Calculations on BaSrAgGe (barium strontium silver germanide) [R3m] with optB88-vdW yield a cell volume per atom of 38.1 A^3/atom.